Simulation summary

When Li2TaNbRu2Si2 (No. 115) is calculated with HSE06 hybrid DFT, the calculated minimum vertical gap between the valence and conduction bands is 2.10 eV, the calculated Eg^SOC is 0.87 eV and the calculated SOC-corrected minimum direct gap is 1.96 eV.
When Na3Pa3UN8 (No. 166) is calculated with r2SCAN meta-GGA, the distance to the convex hull is 60 meV per atom, the E_coh per atom is 5.81 eV atom⁻¹, the crystallographic density Dx is 7.53 g/cm3 and the formation energy with SOC is -1.438 eV atom⁻¹.
When HfPd6Cu (No. 123) is calculated with r2SCAN meta-GGA, the interband imaginary permittivity ε″ at 3 eV is 19 and the interband imaginary permittivity ε″ at 5 eV is 7.1.
We ran r2SCAN meta-GGA on Sc6Ir5Cu (Cmmm) and found that its mean net atomic charge of Sc from Bader analysis is 1.61 e, its mean net atomic charge of Ir from Bader analysis is -1.78 e and its mean net atomic charge of Cu from Bader analysis is -0.80 e.
We ran r2SCAN meta-GGA on Nd2O2Se (No. 164) (remark: 4f levels left out) and found that its pressure derivative of the band gap is 15.6 meV/GPa, its calculated volumetric deformation potential of the energy gap is -1.69 eV, its calculated direct-gap volume deformation potential aV is -3.26 eV and its bulk modulus −V(∂P/∂V) is 108 GPa.
We ran r2SCAN meta-GGA on Ca2Ti2SnO8 (No. 12) and found that its C46 is -9.6 GPa.
When Ca3Si2As4 (No. 14) is calculated with r2SCAN meta-GGA, the C46 is 6.9 GPa.
We ran r2SCAN meta-GGA on Na2GeIr2S6 (No. 12) and found that its hole eff. mass (b direction) is 2.0 m₀, its effective hole mass along a direction 13° from the a axis is 2.3 m₀ and its effective mass of holes at 13° to the ab-plane normal is 3.8 m₀.
We ran r²SCAN+rVV10 on C17H10ClN3O2 (No. 2) and found that its splitting of the top two valence bands is 0.02 eV.
We ran r²SCAN+U on NaMgMoF6 (No. 163) and found that its Weiss temperature θW is -0.76 K.
We ran r2SCAN meta-GGA on Ca2Ag5Zn4 (Fmmm) and found that its partial DOS of Ca 3d states at EF per eV and Ca atom is 0.49, its partial DOS of Ag 4d states at EF per eV and Ag atom is 0.046 and its partial DOS of Zn 3d states at EF per eV and Zn atom is 0.005.
We ran r²SCAN+rVV10 on HoSCl (No. 59) and found that its electric field gradient (EFG) Vzz at sulfur nuclei is 0.87 ×10²¹ V/m², its (Vxx − Vyy)/Vzz at the S site is 0.99, its modulus of the sulfur nuclear quadrupole coupling e²Qq/h is 1.46 MHz, its highest nuclear quadrupole resonance frequency of sulfur is 0.837 MHz, its electric field gradient (EFG) Vzz at chlorine nuclei is -3.61 ×10²¹ V/m² and its (Vxx − Vyy)/Vzz at the Cl site is 0.63.
When Pb2SeI2 (No. 166) is calculated with r²SCAN+rVV10, the splitting of the top two valence bands is 0.88 eV.
We ran r2SCAN meta-GGA on Ca2InSi (No. 11) and found that its formation energy per atom is -0.54 eV atom⁻¹.
When LaZnAsN (No. 186) is calculated with r2SCAN meta-GGA, the magnetic moment on the arsenic atom is 0.07 μB and the magnetic moment on the nitrogen atom is 0.16 μB.
When BaLaCrTiO6 (No. 216) is calculated with r²SCAN+U, the minimum Ti–O interatomic distance is 1.96 angstrom, the minimum Cr–O interatomic distance is 1.98 angstrom, the minimum Ba–O interatomic distance is 2.79 angstrom and the minimum La–O interatomic distance is 2.79 angstrom.
We ran r²SCAN with spin–orbit coupling on C6H5Ag2ClO5S (No. 14) and found that its hole-band spin splitting is 0.00 meV, its linear spin-splitting coefficient for holes is 0.00 eV Å, its conduction-band spin splitting Δc is 0.00 meV and its k-linear conduction-band spin-splitting coefficient is 0.00 eV Å.
When NaAgSe (P4/nmm) is calculated with r2SCAN meta-GGA, the C11 is 72.4 GPa, the C12 is 17.9 GPa, the C13 is 28.7 GPa, the C33 is 66.9 GPa, the C44 is 17.8 GPa and the C66 is 15.3 GPa.
When ScNiBN (No. 129) is calculated with r2SCAN meta-GGA (remark: metallic, and in good metals electrons carry most of the heat), the K/μ is 1.84, the speed of longitudinal sound waves is 8.30 km s⁻¹, the transverse sound velocity is 4.66 km s⁻¹, the mean acoustic wave velocity is 5.19 km s⁻¹, the T_Debye is 716 K and the amorphous limit of the lattice thermal conductivity is 2.1 W/mK.
We ran r2SCAN meta-GGA on NaSrBeF5 (No. 15) and found that its effective mass of electrons is 0.58 m₀.
When Na2HgGeS4 (No. 82) is calculated with r²SCAN+rVV10, the n-type DOS effective mass is 0.31 m₀, the conduction-band effective DOS at 300 K is 4.4e+18 per cm³, the energy offset of the second conduction band from the first is 1.61 eV, the mh is 2.0 m₀, the valence band DOS mass is 3.2 m₀ and the Nv at 300 K is 1.5e+20 per cm³.
We ran r2SCAN meta-GGA on C8H10N6O2 (No. 14) and found that its r²SCAN energy gap without spin-orbit interaction is 2.58 eV.
When Sn3AsTeSe (P21/m) is calculated with r²SCAN+rVV10, the optical absorption per unit volume of a small spherical particle in water between 400 and 700 nm is 8.6 μm²/μm³ and the optical absorption per unit volume of a small spherical particle in water between 700 and 1350 nm is 3.1 μm²/μm³.
We ran r²SCAN+rVV10 on Y2Te (C2/m) and found that its resistivity–mean free path product along the worst axis is 77.0 ×10⁻¹⁶ Ω m².